{"compound": "BPSG with an atomic ratio B:P:Si = 3:2:14 (modeled as Si28B6P4O75)", "system": "one triplet O2 molecule", "method": "transition-state theory on PBE0-D3(BJ) on r2SCAN+rVV10 geometries", "remark": "not checked against measurements; the glass is a bond-switching model; the search can miss sites where the gas takes an electron or reacts; uncertain by an order of magnitude or more; a real film may be far more permeable", "log10 P (P in mol m⁻¹ s⁻¹ Pa⁻¹, dilute gas, 25 °C, median of 5 cells)": -27.4, "log10 P (P in mol m⁻¹ s⁻¹ Pa⁻¹, dilute gas, 200 °C, median of 5 cells)": -22.8, "log10 P (P in mol m⁻¹ s⁻¹ Pa⁻¹, dilute gas, 400 °C, median of 5 cells)": -20.4, "log10 P (P in mol m⁻¹ s⁻¹ Pa⁻¹, dilute gas, 900 °C, median of 5 cells)": -17.9}
{"compound": "the gas-phase dissociation ZnCl(OCH2CF3) → Zn(OCH2CF3) + Cl", "method": "r2SCAN-D4//ωB97X-D3(BJ)", "remark": "not checked against measurements", "bond dissociation energy at 0 K [eV]": 4.41}
{"compound": "(001)-(2×1) surface of Ge, clean away from the reaction site", "system": "reaction H* + H* → H2(g) (recombinative desorption) at neighbouring atoms of two dimers in one row (Ge-H and Sn-H), cell cross-section 2.56 nm² parallel to the surface", "method": "transition-state theory on r2SCAN+rVV10", "remark": "this method missed its lab check on barriers", "common logarithm of the reaction rate constant over the barrier (s⁻¹) at T = 300 °C": 2.9, "common logarithm of the reaction rate constant over the barrier (s⁻¹) at T = 400 °C": 4.5, "common logarithm of the reaction rate constant over the barrier (s⁻¹) at T = 500 °C": 5.6}
{"compound": "WCl5/Ir(111), clean surface", "system": "molecularly adsorbed at 0.98 per nm²", "method": "r2SCAN+rVV10", "Bader charge on the adsorbate (net, positive for electron loss) [e]": -0.38, "work function change upon adsorption [eV]": 0.14, "size of the Hirshfeld-partitioned spin moment on the adsorbed species [μ_B]": 0.71}
{"compound": "NH2 adsorbed on ethylbenzene-precovered Ru(0001) (1.3 PhEt/nm²)", "system": "1.59 nm² cell, PhEt: ethylbenzene", "method": "r2SCAN+rVV10//rev-vdW-DF2", "remark": "the same calculation in rev-vdW-DF2 missed its lab check on clean surfaces; the clean surface's cell may differ in width", "E_ads − E_ads(clean surface), positive if weaker [eV]": 0.19}
{"compound": "amorphous In-Ga-Zn-O (In:Ga:Zn = 4:1:1)", "system": "O atom (neighbours Ga at 1.79 Å (which has 4 O), Zn at 1.90 Å (4 O), In at 2.06 Å (6 O)), quenched sample no. 1, free of defects", "method": "r²SCAN", "remark": "not checked against measurements; a learned potential made the glass", "initial-state O 1s core-level shift (CLS) from the mean O binding energy in the defect-free film [eV]": 0.15}
{"compound": "clean m-ZrO2(-111)", "system": "F atom (in F5W; bonded to W; 1.3 Å above the adsorbate-free surface's top heavy atom) of reacted WF6 (split into F5W (on O and Zr) and F (on Zr)), surface concentration Γ = 0.75 nm⁻²", "method": "r2SCAN+rVV10", "remark": "other products may be lower", "fluorine–tungsten bond length [angstrom]": 1.86}
{"compound": "polar o-HfO2 with 9.38% of the cations replaced by Mg and 4.69% of the O sites left vacant as compensation", "system": "zero external stress, one Hf29Mg3O61 SQS supercell, one domain, index 1 for the long axis and 3 for the polar axis, pointing along P relative to fluorite", "method": "PBEsol", "remark": "not checked against measurements", "stiffness matrix element C11 [GPa]": 323, "stiffness matrix element C22 [GPa]": 360, "stiffness matrix element C33 [GPa]": 362, "stiffness matrix element C23 [GPa]": 120, "stiffness matrix element C13 [GPa]": 106, "stiffness matrix element C12 [GPa]": 132}